DFT results

Q: What does ωB97M-V/SMD//B3LYP-D4 give for the aqueous cleavage of the Si-O bond of Si-OH at a corner of the cage Si4O6, whose other corners bear H (a cluster model of SiO2) by water (3 further explicit waters, in pure water, associative path) (remark: this method missed its lab check)?
A: The Gibbs free energy of the product complex relative to the separated reactants at 25 °C is 14.7 kJ/mol.

Q: What does ωB97M-V/SMD//B3LYP-D4 give for the Si–N bond-breaking reaction between HF and SiF3-NHSiH3 (silicon nitride in the cluster approximation) under aqueous conditions (2 further explicit waters, etchant at 1 mol/L, associative path) (remark: this method missed its lab check)?
A: The Gibbs free energy of the product complex relative to the separated reactants at 25 °C is -59.5 kJ/mol.

Q: What does ωB97M-V/SMD//B3LYP-D4 give for Ge–O bond cleavage in Ge(OH)3-OGe(OH)3 (a cluster model of GeO2) by F⁻ in aqueous solution (4 further explicit waters, etchant at 1 mol/L, associative path) (remark: this method missed its lab check)?
A: The Gibbs free energy of the product complex relative to the separated reactants at 25 °C is -4.0 kJ/mol.

Q: What does PBE0-D3(BJ)/SMD//B3LYP-D4 give for the aqueous cleavage of the Ge-O bond of GeH2(GeH3)-OH (a cluster model of germanium) by F⁻ (3 further explicit waters, etchant at 1 mol/L, associative path) (remark: this method missed its lab check)?
A: The Gibbs free energy of the product complex relative to the separated reactants at 25 °C is 82.8 kJ/mol.

Task: estimate the LC-ωPBE-D3(BJ)/SMD//B3LYP-D4 result for the aqueous cleavage of the Ga-O bond of Ga(OH)2(H2O)-OSn(OH)3 (a cluster model of an oxide of In, Ga, Zn or Sn, such as IGZO or ITO) by oxalic acid (3 further explicit waters, etchant at 1 mol/L, a path on which the metal first binds the new group) (remark: this method missed its lab check; includes the metal's uptake of water; the metal may hold too few waters; forms with a further bridge, which can be much lower, were left out).
Answer: Gibbs free energy of the product complex relative to the separated reactants at 25 °C -116.4 kJ/mol

Task: estimate the LC-ωPBE-D3(BJ)/SMD//B3LYP-D4 result for the aqueous Sc(OH)2(H2O)-NHSc(OH)2(H2O) + OH⁻ reaction (Sc–N cleavage, ScN cluster model) (3 further explicit waters, etchant at 1 mol/L, hydrolysis) (remark: this method missed its lab check; includes the metal's uptake of water; the metal may hold too few waters; forms with a further bridge, which can be much lower, were left out).
Answer: Gibbs free energy of the product complex relative to the separated reactants at 25 °C -135.4 kJ/mol

Q: What does r2SCAN-D4/SMD//B3LYP-D4 give for the aqueous cleavage of the Si-O bond of Si(OH)3-OGe(OH)3 (a cluster model of SiGe's oxide) by HF with HCl (3 further explicit waters, etchant at 1 mol/L, its parts already together, associative path) (remark: this method missed its lab check)?
A: The Gibbs free energy of the product complex relative to the separated reactants at 25 °C is -11.2 kJ/mol.

Q: What does PBE0-D3(BJ)/SMD//B3LYP-D4 give for the HF-mediated splitting of the Ga–O bond in the Ga(OH)2(H2O)-OSi(OH)3 cluster model of gallium silicate in aqueous media (3 further explicit waters, etchant at 1 mol/L, a path on which the metal first binds the new group) (remark: this method missed its lab check; includes the metal's uptake of water; the metal may hold too few waters; forms with a further bridge, which can be much lower, were left out)?
A: The Gibbs free energy of the product complex relative to the separated reactants at 25 °C is -18.4 kJ/mol.